DFT results

According to HSE06, Cu2SrCaMg2Si2N6 (space group C2) (remark: doubtful) has a reciprocal of the direction-averaged inverse hole effective mass of 7.748 m₀.
At the r²SCAN+SOC level, Pt5Zn3 (space group Pbam) shows a density of states within about 0.4 eV of the Fermi energy of 0.508 states/eV per atom.
According to PBEsol+D3(BJ), PbIBr2 (space group C2/m) has a calculated min. direct gap of 0.926 eV.
At the PBEsol+DMFT level, FePd4Si2 (space group R-3m) shows a maximum dynamically screened moment of a d shell in the paramagnetic state of 2.591 Bohr magnetons and a largest instantaneous d-shell magnetic moment of 2.748 Bohr magnetons.
According to PBEsol, MgPbSnSe<sub>3</sub> (space group P3m1, no. 156) has an enthalpy of formation of -0.71 eV per atom.
At the r2SCAN level, Ag2MnWO6 (space group R3) shows a calculated density of 7.307 g/cm³, an average distance from each atom to its closest neighbor of 1.977 Å, a length of lattice vector a of 5.117 Å, a lattice constant c of 16.55 Å and an average W-site bond length (6 nearest neighbors) of 1.933 Å.
At the SevenNet-l3i5 (machine-learned potential) level, LiAgSnN<sub>2</sub> (space group P-4m2, no. 115) (remark: without LO-TO splitting) shows a top zone-centre optical mode of 573 cm⁻¹.
According to r2SCAN, Pt<sub>4</sub>Au<sub>2</sub>Se<sub>3</sub>S<sub>3</sub> (space group P3m1, no. 156) has an enthalpy of formation of -0.33 eV per atom.